Calculations on Ba4MgAu [P-1] with r2SCAN meta-GGA yield an E$_{form}$ of -0.27 eV atom⁻¹. Calculations on Cs5P2I [I4/mcm] with r²SCAN+rVV10 yield a per-atom electron population of the occupied Cs(5p) states of 5.9, an occupied Cs 5p band centre relative to the VBM of -10.49 eV, a per-atom electron population of the occupied P(3p) states of 4.4, an occupied P 3p band centre relative to the VBM of -1.54 eV, a per-atom electron population of the occupied I(5p) states of 5.7 and an occupied I 5p band centre relative to the VBM of -4.78 eV. Calculations on Ca$_2$N$_3$Nb [C2/c] with r²SCAN shifted to the HSE06 gap yield a refractive index at 589 nm nearly parallel to a* of 2.50, a refractive index n$_b$ at 589 nm of 2.57 and a n(589 nm) at 7° from c of 2.84. With r²SCAN+rVV10 shifted to the HSE06 gap, we obtain for H$_2$INaSe [Pmma] a n$_a$(589 nm) of 1.76, a refractive index n$_b$ at 589 nm of 1.87 and an index of refraction along c at a wavelength of 589 nm of 1.98. Calculations on AcCuOS [P4/nmm] with r2SCAN meta-GGA yield a C$_{11}$ of 161 GPa, a C$_{12}$ of 49.6 GPa, a C$_{13}$ of 60.5 GPa, a C$_{33}$ of 109 GPa, a C$_{44}$ of 37.8 GPa and a C$_{66}$ of 41.1 GPa. Calculations on Cl$_6$K$_2$NpTl [P2$_1$/c] with r²SCAN+U yield a K-site V$_{zz}$ of 1.15 ×10²¹ V/m², an asymmetry parameter of the electric field gradient at K of 0.89, a magnitude of e²qQ/h at the K site of 1.68 MHz, a highest K NQR frequency of 0.944 MHz, a Tl-site V$_{zz}$ of -3.70 ×10²¹ V/m² and an asymmetry parameter of the electric field gradient at Tl of 0.43. Calculations on N$_2$SSbTi$_4$ [P$\bar{6}$m2] with r2SCAN meta-GGA yield a bulk modulus of 172 GPa. With r2SCAN meta-GGA, we obtain for Co$_6$Ge$_2$Si [Amm2] an unscreened plasma frequency of 2.16 eV, a r.m.s. Fermi speed of 2.17 ×10⁵ m/s, a product of resistivity and mean free path of 23.7 ×10⁻¹⁶ Ω m², a minimum plasma frequency of 1.34 eV, a largest principal value of ω$_p$ of 3.23 eV and a ρ × λ (best axis) of 10.7 ×10⁻¹⁶ Ω m².